We ran r2SCAN on Cl3La4NS3 (space group P6_3mc, #186) and found that its m* of holes parallel to the (001) plane is 3.8 m_e and its c-axis hole mass mh,c is 0.53 m_e.